Calculated properties

Q: What does r²SCAN+rVV10 give for monoclinic C5H12GaN in P21/c?
A: The electrons per atom (filled shells, N 2p) is 3.8, the band centre from the valence band top (filled shells, N 2p) is -3.77 eV, the electrons per atom (filled shells, H 1s) is 0.8, the band centre from the valence band top (filled shells, H 1s) is -4.24 eV, the electrons per atom (filled shells, Ga 4s) is 0.9 and the band centre from the valence band top (filled shells, Ga 4s) is -5.47 eV.

Q: What does r2SCAN give for monoclinic KO8PdS2 in C2/m?
A: The net magnetic moment is 0.00 μB per atom.

Q: What does r2SCAN give for the 121Sb Mössbauer spectrum of orthorhombic Mn5Rh6Sb in Immm?
A: The isomer shift against InSb (Sb) is 3.22 mm/s, the quadrupole coupling (Sb) is -0.41 mm/s, the field gradient Vzz (Sb) is 0.94 ×10²¹ V/m² and the field gradient's asymmetry (Sb) is 0.16.

Task: estimate the r²SCAN+rVV10 result for Ba2InGa2Sb4 in C2/m.
Answer: permittivity at 633 nm (ε1) 9.2 and permittivity at 633 nm (ε2) 16

Q: What does r²SCAN+rVV10 give for monoclinic PaScTe4Tl2 in P2/m?
A: The calculated band gap with spin-orbit coupling is 0.00 eV.

Task: estimate the r²SCAN+rVV10 result for CsRbY2S4 in P-6m2.
Answer: energy above hull 0.0 meV/atom, cohesive energy 5.01 eV/atom and density 3.92 g/cm³

Task: estimate the r²SCAN+rVV10 result for Rb3Ho2YSe6 in C2/m.
Answer: electron density of states mass 1.3 m_e, effective density of conduction states at 300 K 3.8e+19 per cm³, distance to the next conduction band 0.35 eV, hole mass 0.73 m_e, hole density of states mass 1.4 m_e and effective density of valence states at 300 K 4.3e+19 per cm³

Q: What does r2SCAN give for W4BeB3 in Pmm2?
A: The field gradient Vzz (Be) is -0.06 ×10²¹ V/m², the field gradient's asymmetry (Be) is 0.71, the quadrupole coupling size (Be) is 0.078 MHz and the highest NQR line (Be) is 0.042 MHz.

Q: What does r²SCAN+U give for cubic Fe3InO12Sr4 in Im-3m?
A: The formation energy is -2.21 eV per atom.

Q: What does r2SCAN give for orthorhombic AlS8Ti2V2 in Imm2?
A: The hole mass (along a) is 3.2 m_e, the hole mass (along b) is 4.3 m_e and the hole mass (along c) is 6.2 m_e.

Q: What does r2SCAN give for La2Pd4CuAl3 in P-4m2?
A: The resistivity times mean free path along worst axis is 31.7 ×10⁻¹⁶ Ω m².

Task: estimate the r²SCAN+rVV10 result for orthorhombic BiK9P4S16 in P21212.
Answer: energy above hull 0.0 meV/atom, cohesive energy 3.53 eV/atom, density 2.57 g/cm³ and formation energy with spin-orbit coupling -1.044 eV/atom

Task: estimate the r2SCAN result for the 119Sn Mössbauer spectrum of orthorhombic Mn2O4Sn in Pbam.
Answer: isomer shift against CaSnO3 or SnO2 (Sn) 0.24 mm/s, quadrupole splitting (Sn) -0.65 mm/s, field gradient Vzz (Sn) 7.36 ×10²¹ V/m² and field gradient's asymmetry (Sn) 0.66

Q: What does r²SCAN+rVV10 give for tetragonal In2LiNaTe4 in I-4?
A: The nearest neighbours (In–Te) is 2.79 Å, the nearest neighbours (Li–Te) is 2.80 Å and the nearest neighbours (Na–Te) is 3.00 Å.

Task: estimate the r2SCAN result for rhombohedral F3MoNa3O3 in R3.
Answer: electron mass (in the ab plane) 3.0 m_e and electron mass (along c) 5.6 m_e

Q: What does r²SCAN+U shifted to the HSE06 gap give for Tl3Zn2MnF9 in P-3m1?
A: The refractive index at long wavelengths is 1.80, the electronic permittivity is 3.22, the refractive index at 589 nm is 1.83, the birefringence at long wavelengths is 0.000, the birefringence at 589 nm is 0.000 and the Abbe number is 37.